{"compound": "PtGaGe", "space_group": "F-43m", "system": "(110)-oriented surface, 4.2 Å film", "method": "HSE12s+SOC", "remark": "doubtful: it includes the strain energy of another functional's geometry", "surface energy γ [J/m^2]": 1.06}
{"compound": "Ta₅Ru₃", "space_group": "P4/mmm", "system": "(110)-oriented surface, 11.2 Å film", "method": "r2SCAN", "electronic DOS in a window of about ±0.2 eV centered on the Fermi energy [states/eV per atom]": 0.754}
{"compound": "Hf3Zr3TiN8", "space_group": "R-3m", "system": "neutral Zr-on-Hf antisite, 30-atom cell", "method": "LDA", "electronic DOS in a window of about ±0.4 eV centered on the Fermi energy [states/eV per atom]": 0.241}
{"compound": "Ca₃Mg₂Ga", "space_group": "C2/m", "method": "r2SCAN", "electronic DOS in a window of about ±0.4 eV centered on the Fermi energy [states/eV per atom]": 0.652}